Computed values

| compound | space group | system | method | remark | effective mass of electrons [mₑ] |
|---|---|---|---|---|---|
| CsClBr6 | R-3m | - | DFT (PBEsol) | - | 0.40 |
| ordered Mg0.4Cd0.4Zn0.2S | I-4m2 | - | DFT (PBEsol) | - | 0.19 |
| ordered Mg0.5HgZn0.5BeS3 | Cm | - | DFT (PBEsol) | - | 0.21 |
| ordered Hg0.25Mg0.75S0.5Te0.5 | P3m1 | - | HSEsol | - | 0.18 |
| CdBeZn2S4 | R3m | - | DFT (PBEsol) | - | 0.19 |
| ordered CdSi1.5Ge0.5O5 | P-1 | - | PBEsol+D3 | - | 0.34 |
| ordered Ga1.5Al1.5BP4 | R3m | - | DFT (PBEsol) | - | 0.31 |
| K2HgBr3Cl | Cm | - | DFT (PBEsol) | - | 0.35 |
| CdPbTeO6 | P312 | - | r2SCAN meta-GGA | - | 0.22 |
| Sn2Pb3GeTe6 | P1 | - | r2SCAN meta-GGA | doubtful | 0.20 |
| Pb2CdSSe2 | Imm2 | - | r2SCAN meta-GGA | doubtful | 0.23 |
| Cs3LaSc2S6 | Cm | - | HISS | doubtful | 0.59 |
| Pb6CdS7 | I4/mmm | - | DFT (PBEsol) | - | 0.29 |
| ordered CdSi0.5Ge0.5P2 | I-4 | - | OFR2 | - | 0.26 |
| K2AuH | R-3m | - | DFT (PBEsol) | - | 0.41 |
| ordered Ba0.5Sr0.5Cl2 | P4/nmm | 2:2 superlattice | DFT-LDA | - | 0.37 |
| Rb2Na2TiSe4 | C222 | - | r²SCAN+D3(BJ) | doubtful | 2.07 |
| HgZn3S2Se2 | Pmm2 | - | DFT-LDA | - | 0.08 |
| CaH2CdO2Cl2 | P3m1 | - | r²SCAN+D4 | - | 0.47 |
| Ba4Ca2HfO8 | I4/mmm | - | r2SCAN meta-GGA | - | 0.55 |
| LiGeNO | Pmmn | - | DFT-LDA | - | 0.33 |
| AgAlGeSe4 | I-4 | - | WC | - | 0.15 |
| FrYO2 | P6_3/mmc | - | r2SCAN meta-GGA | - | 0.42 |
| MgLa2HfO6 | R-3 | - | DFT (PBEsol) | doubtful: two programs disagree under PBEsol | 2.40 |